{"compound": "Ca4AuCu3", "space_group": "Pmm2", "method": "DFT (r2SCAN)", "volume [Å³ per atom]": 24.2}